ZnAg3 (Pmmm), on the lattice of MgAg3; LAK; density of states within about 0.2 eV of the Fermi level: 0.281 states/eV per atom; mean Fermi velocity: 11.74 10⁵ m/s